DFT results

Compound; System; Functional; Remark; Energy of the separated products relative to the separated reactants [eV]
a-Si3N4 with coverages of 4.3 nm⁻² for F and 4.3 nm⁻² for NH; etch step (*N)2(*NH)SiF + HF(g) + H2O(g) → (*N)2SiF2···*NH2 + H2O(g) (HF adding across the Si-N back bond (to *NH), with H2O as the proton's relay), initial Si coordination: F 1.59, N 1.69, N 1.80, N 1.84 Å, cell area 1.16 nm²; rev-vdW-DF2//r²SCAN+rVV10; "not checked against measurements; its edge-sharing tetrahedra may be unusually reactive; one patch of a glass that a learned potential made; one site of one small amorphous model; other bonds change too; the surface is metastable, as it has a lower form"; -2.67